DFT results

YRhSn3 (space group I4mm, tetragonal) | r²SCAN | bare Drude plasma energy 3.45 eV | first (lowest) plasmon energy 13.73 eV | solar absorptance of an opaque sample 40 % | visible light transmittance of a 10 nm film 18 % | width of the photon-energy range with hyperbolic dispersion 0.00 eV | mean imaginary part of the interband dielectric function from 800 to 2500 nm 39
Ba2MgS3 (space group Pnma) | HSE06 | calculated minimum vertical gap between the valence and conduction bands 3.18 eV | calculated electronic band gap E_g with SOC included 3.15 eV
C8H10FeO4 (space group P-1) | r²SCAN+rVV10 | Curie–Weiss temperature 307 K
Rb4MnS4 (space group P4_2/nmc, tetragonal) | r²SCAN+rVV10 | orbital-resolved DOS at E_F for Mn 3d (eV⁻¹ per Mn atom) 0.37 | orbital-resolved DOS at E_F for S 3p (eV⁻¹ per S atom) 0.16